Simulation summary

When pyridine adsorbed on β-Si3N4(0001) with 6.0 NH2 and 6.0 NH per nm² (associative (non-dissociative) adsorption at 0.67 nm⁻²) is calculated with RPA+rSE@PBEsol//r2SCAN+rVV10 (remark: not checked against measurements), the adsorption energy, negative when adsorption is favourable is -0.38 eV.
When SiMe3Cl adsorbed on bare rutile TiO2(110) (associative (non-dissociative) adsorption at 0.87 nm⁻²) is calculated with rev-vdW-DF2//r2SCAN+rVV10 (remark: not checked against measurements; depends on the slab's thickness; at best metastable, as a reacted form is lower in r2SCAN+rVV10), the adsorption energy, negative when adsorption is favourable is -0.78 eV.
When surface-bound HCN on silicon-terminated CoSi<sub>2</sub>(111) is calculated with r2SCAN+rVV10//rev-vdW-DF2 (remark: the same calculation in rev-vdW-DF2 missed its lab check), the surface binding energy of the adsorbate, E<sub>b</sub> (negative if bound) is -1.62 eV and the formation energy relative to CH<sub>4</sub>(g), NH<sub>3</sub>(g) and H<sub>2</sub>(g) is 1.96 eV.
We ran ωB97M-V//r2SCAN+rVV10 on BCl3 adsorbed on α-cristobalite SiO2(101) with 4.9 Si-CH3 per nm² (coverage 0.61 per nm², intact) (remark: not checked against measurements) and found that its adsorption energy, negative when adsorption is favourable is -0.28 eV.
When N<sub>2</sub>O on the TiN(111) surface passivated by 1 ML of oxygen in the next nitrogen lattice sites, a third of it O-H groups and the rest bare O (associative (non-dissociative) adsorption at 1.08 nm⁻²) is calculated with rev-vdW-DF2 (remark: not checked against measurements; an idealized termination; at best metastable, as a reacted form is lower in r2SCAN+rVV10), the adsorption energy, negative when adsorption is favourable is -0.34 eV.
We ran optB88-vdW//rev-vdW-DF2 on adsorbed MoOI on Mo(110) (remark: the same calculation in rev-vdW-DF2 missed its lab check) and found that its surface binding energy of the adsorbate, E<sub>b</sub> (negative if bound) is -6.44 eV and its E<sub>f</sub> (vs. Mo(s), HI(g), H<sub>2</sub>O(g), H<sub>2</sub>(g)) is -3.28 eV.
We ran RPA+rSE@PBEsol//r2SCAN+rVV10 on AlMe2Cl adsorbed on hydroxylated monoclinic HfO2(001), with 7.6 bridging OH per nm² (associative (non-dissociative) adsorption at 0.95 nm⁻²) (remark: not checked against measurements; counts from the monomer, though the vapour can be largely dimers) and found that its adsorption energy, negative when adsorption is favourable is -2.20 eV.
When RuF3 adsorbed on Al-terminated RuAl(100) is calculated with RPBE//rev-vdW-DF2 (remark: the same calculation in rev-vdW-DF2 missed its lab check; some starts fell apart, so it may be short-lived), the surface binding energy of the adsorbate, E<sub>b</sub> (negative if bound) is -5.61 eV and the formation energy, ΔE<sub>form</sub>, using solid Ru, HF gas and H<sub>2</sub> gas as references is -1.84 eV.